We ran transition-state theory on rev-vdW-DF2//r2SCAN+rVV10 on Mo(CO)6 adsorbed on a full inhibitor layer of (dimethylamino)trimethylsilane (bound by SiMe3(NMe2) + H* → SiC3H9* + C2H7N; 2.7 per nm²), less one molecule per cell, on amorphous Al2O3 with 7.2 OH per nm² (1.11 nm² cell, gas at 10 Pa) (remark: not checked against measurements; one patch of a glass that a learned potential made; the slab has a lower form; with estimated vibrations) and found that its log10 θ$_{eq}$ of the intact molecule at 250 °C, neglecting reactions is -8.6. We ran transition-state theory on rev-vdW-DF2//r2SCAN+rVV10 on tricarbonyl(1,3-cyclohexadiene)ruthenium adsorbed on a full inhibitor layer of 3-hexyne (bound by hexyne → C6H9* + ½ H2; 3.2 per nm²), less one molecule per cell, on bare (0001) face of ruthenium (cell footprint 1.57 nm², gas pressure set to 10 Pa) (remark: not checked against measurements; it binds more strongly between the inhibitors; with estimated vibrations) and found that its log10 θ$_{eq}$ of the intact molecule at 250 °C, neglecting reactions is -10.3. We ran transition-state theory on rev-vdW-DF2//r2SCAN+rVV10 on HfCl4 adsorbed on a full inhibitor layer of butanoic acid (bound by nPrCOOH + OH* → C4H7O2* + H2O; 3.4 per nm²) on amorphous SiO2 with 4.1 OH per nm² (1.45 nm² cell, gas at 10 Pa) (remark: not checked against measurements; one patch of a glass that a learned potential made; the slab has a lower form; with estimated vibrations) and found that its log10 θ$_{eq}$ of the intact molecule at 250 °C, neglecting reactions is -0.7. We ran transition-state theory on r2SCAN+rVV10 on H2O adsorbed on a full inhibitor layer of ethanol (bound by EtOH → C2H5O* + ½ H2; 6.7 per nm²) on bare (110) face of tungsten (cell footprint 1.48 nm², gas pressure set to 10 Pa) (remark: this method missed its lab check on layers' densities and losses; includes a rearrangement of the surface) and found that its log10 θ$_{eq}$ of the intact molecule at 250 °C, neglecting reactions is -7.6. We ran transition-state theory on optB88-vdW//r2SCAN+rVV10 on tricarbonyl(trimethylenemethane)ruthenium adsorbed on a full inhibitor layer of bis(dimethylamino)dimethylsilane (bound by SiMe2(NMe2)2 + H* → SiC4H12N* + C2H7N; 2.0 per nm²) on beta-Si$_3$N$_4$ (0001) with 6.0 OH and 6.0 NH groups per nm² (cell footprint 1.50 nm², gas pressure set to 10 Pa) (remark: not checked against measurements; the slab has a lower form; with estimated vibrations) and found that its log10 θ$_{eq}$ of the intact molecule at 250 °C, neglecting reactions is -9.0. When HfCl4 adsorbed on a full inhibitor layer of iodoethane (bound by EtI → C2H5* + I*; 2.7 per nm²) on bare Cu(111) (1.48 nm² cell, gas at 10 Pa) is calculated with transition-state theory on rev-vdW-DF2//r2SCAN+rVV10 (remark: not checked against measurements; the inhibitors move aside, over an unknown barrier; with estimated vibrations), the log10 θ$_{eq}$ of the intact molecule at 250 °C, neglecting reactions is -10.2. We ran transition-state theory on r2SCAN+rVV10 on MoO2Cl2 adsorbed on TiN(111) capped by 1 ML O in the next-layer N positions, with one in three O bearing H (cell footprint 0.93 nm², gas pressure set to 10 Pa) (remark: not checked against measurements; crowded by its periodic images; the adsorbed molecule is an ion) and found that its log10 θ$_{eq}$ of the intact molecule at 250 °C, neglecting reactions is -1.3. When SnCl4 adsorbed on amorphous HfO2 with 6.7 OH per nm² (1.19 nm² cell, gas at 10 Pa) is calculated with transition-state theory on r2SCAN+rVV10 (remark: not checked against measurements; one patch of a glass that a learned potential made), the log10 θ$_{eq}$ of the intact molecule at 250 °C, neglecting reactions is 0.0. We ran transition-state theory on ωB97M-V//r2SCAN+rVV10 on (1-ethyl-1,4-cyclohexadiene)(ethylbenzene)ruthenium adsorbed on amorphous Ta$_2$O$_5$ film surface with an areal OH density of 4.7/nm² (cell footprint 1.27 nm², gas pressure set to 10 Pa) (remark: not checked against measurements; one patch of a glass that a learned potential made; the slab has a lower form) and found that its log10 θ$_{eq}$ of the intact molecule at 250 °C, neglecting reactions is -0.4. We ran transition-state theory on optB88-vdW//r2SCAN+rVV10 on Mo(CO)6 adsorbed on a full inhibitor layer of butylamine (bound by BuNH2 → C4H10N* + ½ H2; 5.9 per nm²) on bare (110) face of molybdenum (cell footprint 1.54 nm², gas pressure set to 10 Pa) (remark: not checked against measurements; with estimated vibrations) and found that its log10 θ$_{eq}$ of the intact molecule at 250 °C, neglecting reactions is -8.6.